formula; symmetry; system; method; result
TiAl2; Cmmm; at 1.5 GPa; r²SCAN-L; density of states within about 0.2 eV of the Fermi level 0.425 states/eV per atom
Fe2Pt; P-3m1; at 20 GPa; GGA-PBEsol; "density of states within about 0.2 eV of the Fermi level 1.171 states/eV per atom; spin polarisation near the Fermi level -69.72 %; largest spin moment on one atom 2.738 μB"
PuZn2; Fd-3m; -; PBEsol+SOC; net magnetic moment 1.65 μB/atom
HfTi2SnS8; P3m1; at 2 GPa; HSE06+D3; volume 20.2 Å³/atom